DFT results

Within PBEsol ΔSCF on r2SCAN+rVV10 geometries, a surface O atom (bonded to H and Al, and to Si of the adsorbate; 0.2 Å below the adsorbate-free surface's top heavy atom) beside intact adsorbed SiF4 on amorphous Al₂O₃ with a surface OH density of 7.2 nm⁻² (at a coverage of 0.90/nm²) (remark: its lab check passed, but had no case like this; one small patch, and a learned potential made the glass; the surface is metastable, as it has a lower form; a bond of the surface opens) is found to have an O 1s core-electron binding energy (CEBE) from the adsorbate-free substrate's vacuum level on a scale anchored to one measured line of 539.32 eV and a binding energy offset of the oxygen 1s photoemission peak from the substrate's own peak of 3.27 eV. Within HSE06 ΔSCF on r2SCAN geometries, a Ga atom (neighbours O at 1.83, 1.84, 1.87 and 1.93 Å; nearest metal Zn at 2.87 Å) in amorphous gallium-zinc oxide (1:5 Ga:Zn) (undefected host, quenched structure no. 1) (remark: not checked against measurements; a learned potential made the glass) is found to have a Ga 2p BE shift vs. mean Ga BE of the defect-free film of 0.11 eV. Within r²SCAN, a Zn atom (bonded to 5 O; 3.87 Å from the defect) at an O vacancy (charge +2; the missing O was bonded to 2 In, 1 Ga and 1 Zn; nearest metals Zn at 2.5 Å, In at 2.5 Å, Ga at 2.7 Å, In at 2.8 Å and Zn at 3.1 Å) in InGaZnO₄ (amorphous) (remark: not checked against measurements; a learned potential made the glass; without the cell's charged background, about 0.2 eV higher per unit of positive charge; with the core hole its sign may differ) is found to have a Zn 1s binding energy shift in the initial-state approximation, relative to the Zn mean in the pristine film of 0.14 eV and an initial-state Zn 1s core-level shift (CLS) from the same atom's binding energy in the pristine structure of 0.29 eV. gaseous SiH2Cl (name: chlorosilyl radical) was studied in ωB97X-D3(BJ), where its zero-point energy equals 0.456 eV.